First-principles data

Within r2SCAN+D3(BJ)-ATM, the V_Si (q = 0) defect (site 9 of 9) in orthorhombic GeSi9C2 (space group Pmm2, no. 25) (48-atom cell, from the pure elements) is found to have a defect formation enthalpy ΔH_f of 1.32 eV.